[r2SCAN+rVV10] WFeLaNaO6 [P21], Ca_{La} defect, substitution level 1/4: D(E) averaged from about 0.4 eV below to about 0.4 eV above EF = 0.153 states/eV per atom, spin polarization ratio near the Fermi energy = -100 %, total spin magnetic moment of the cell = 17 μB, largest local magnetic moment (spin contribution) = 3.745 μB
[HSE] Mn-Ru-Sn compound Mn2RuSn [F-43m], (110) surface, slab thickness = 6.4 Å: D(E) averaged from about 0.2 eV below to about 0.2 eV above EF = 0.317 states/eV per atom, spin polarization ratio near the Fermi energy = 65.15 %, largest local magnetic moment (spin contribution) = 4.255 μB
[r²SCAN] KCd2Zn2As3 [R-3m], P substituting for As (4-fold site), 1 in 12: calculated maximum bandgap in the neighbourhood of the Fermi energy = 0.301 eV, calculated HOMO-LUMO energy gap ΔEHL = 0.301 eV
[HSE] lead selenide (PbSe2) [Pa-3], (110) surface, slab thickness = 10.1 Å: IP = 4.69 eV
[SevenNet-0 (machine-learned potential)] Ta-Mo compound TaMo6 [I4/mmm] (remark: without LO-TO splitting): highest Γ-point phonon frequency = 195 cm-1
[GGA-PBEsol] Ba-Rh-Au-Cu compound Ba8RhAu2Cu [P2/m], neutral V_{Au} defect, 24-atom simulation cell: D(E) averaged from about 0.4 eV below to about 0.4 eV above EF = 0.770 states/eV per atom
[r²SCAN] Ba-Pt-Ga compound Ba2PtGa [R3m], neutral V_{Ga} defect, 28-atom simulation cell: D(E) averaged from about 0.4 eV below to about 0.4 eV above EF = 0.847 states/eV per atom
[HSE] Pd3Sn2S2 [I213], Te substituting for S, 1 in 8: ΔE_sub = 0.30 eV
[Hartree-Fock] Ru-Al compound RuAl2 [I4/mmm], Nb_{Al} defect, substitution level 1/18: total spin magnetic moment of the cell = 2 μB, largest local magnetic moment (spin contribution) = 1.344 μB
[HSE] NbMoRu6 [P4/mmm], Zr substituting for Nb, 1 in 4: D(E) averaged from about 0.4 eV below to about 0.4 eV above EF = 0.836 states/eV per atom
[DFT-LDA] Mn(0001) slab [P63/mmc], slab thickness = 9.9 Å: D(E) averaged from about 0.2 eV below to about 0.2 eV above EF = 1.096 states/eV per atom
[DFT-LDA] fluorite-type Sn2Pt: D(E) averaged from about 0.4 eV below to about 0.4 eV above EF = 0.382 states/eV per atom
[GGA-PBEsol] Mg-La-Ga compound Mg9LaGa3 [P-1], Ag_{Mg} defect (12-fold site), substitution level 1/18: D(E) averaged from about 0.4 eV below to about 0.4 eV above EF = 0.393 states/eV per atom
[r²SCAN] Pd-Ag compound Pd4Ag [C2/m]: D(E) averaged from about 0.4 eV below to about 0.4 eV above EF = 1.366 states/eV per atom
[HSE] Ba2AlTe4 [P21/m], neutral Ba vacancy (9-fold site), 28-atom cell, from the pure elements (remark: doubtful: it includes the strain energy of another functional's geometry): defect formation energy = 5.46 eV
[MACE-MPA-0 (machine-learned potential)] calcium magnesium oxide (Ca2MgO3) [P-3m1], (11-20) surface, slab thickness = 6.5 Å: E_surf = 1.38 J m⁻²
[r²SCAN] A15 AuZr3, In_{Au} defect, substitution level 1/8: cell length a = 5.523 Å, average of the 12 shortest interatomic distances from the doping site = 3.131 Å, per-atom volume change ΔV/V0 = 0.823 %
[GGA-PBEsol] La-Ag-Al compound La4AgAl [P4/mmm], (101) surface, slab thickness = 10.9 Å: work function = 2.64 eV
[r²SCAN] L12 Pd3V(111) slab, slab thickness = 11.1 Å: average nearest-neighbour interatomic distance = 2.657 Å, distance between the top and bottom atomic planes of the slab = 8.967 Å, shortest interatomic contact = 2.631 Å
[DFT-LDA] W2SeTe3, Sb_{Te} defect (site 1 of 3) in a sheet, substitution level 1/18 (remark: doubtful): work function = 4.79 eV
[mBEEF] Hf2Se3Te [Pm]: calculated maximum bandgap in the neighbourhood of the Fermi energy = 0.206 eV, calculated HOMO-LUMO energy gap ΔEHL = 0.206 eV
[PET-MAD-S 1.6 (machine-learned potential)] TaFr2OCl5 [I4mm]: atomic volume = 30.1 A^3/atom
[rVV10] niobium sulfide (NbS2) [R3m], nanosheet, thickness 1 layer: D(E) averaged from about 0.2 eV below to about 0.2 eV above EF = 0.668 states/eV per atom
[rev-vdW-DF2] Ca-Pd-Bi compound Ca2Pd2Bi [P4/mbm], (100) surface, slab thickness = 3.9 Å: work function = 3.16 eV